Simulation summary

Rb5Sc3Mo2S10 (C2/m) was studied in r2SCAN+rVV10, where its atomic volume equals 23.1 Å^3/atom.